| compound | symmetry | system | method | V/N [Å3/atom] |
|---|---|---|---|---|
| monoclinic Ca2YLuCo4Ge4 | C2/m | - | DFT-r2SCAN | 18.4 |
| tetragonal Rb2AuH5 | I4mm | +1.2% isotropic strain within the (001) plane | WC | 19.3 |